Computed values

With HSE06, we obtain for SrCaAuAg (space group F$\bar{4}$3m, cubic) a calculated band gap of 0.00 eV. Calculations on ordered Pb$_2$SnSe$_{0.5}$S$_{0.5}$Te$_2$ (space group Cm, monoclinic) with SG4 yield a formation energy of -0.37 eV per atom. Calculations on α-zinc diphosphide (+4.5% shear strain between [001] and [100]) with LDA yield an energy relative to the unstrained cell of 5.984 meV/atom and a shear stress of 2.247 GPa. With PBEsol, we obtain for Ta$_3$MoV$_2$C$_6$ (space group P4mm, tetragonal) a lowest optical phonon at the zone centre (negative if imaginary) of 88.27 cm⁻¹. With PET-OMat-S (machine-learned potential), we obtain for LaCoIrGe$_2$ (space group I$\bar{4}$m2, tetragonal) an elastic constant C44 of 77.25 GPa, a Poisson's ratio (Hill average) of 0.263, a longitudinal speed of sound in a polycrystal of 4.535 km/s, a transverse speed of sound in a polycrystal of 2.572 km/s and an elastic Debye temperature of 323.4 K. With r2SCAN, we obtain for Ca3PIBr2 (space group P4/mmm) (on the lattice of Ca3AsIBr2) (remark: without LO-TO splitting) a highest zone-center phonon of 222 cm⁻¹. With WC, we obtain for Ti$_2$Cu$_3$ (space group C2/m, monoclinic) a density of states within about 0.2 eV of the Fermi level of 0.750 states/eV per atom. With HSE06, we obtain for Ti$_2$Mo (space group I4/mmm, tetragonal) a density of states within about 0.2 eV of the Fermi level of 1.024 states/eV per atom and a mean Fermi velocity of 3.522 10⁵ m/s.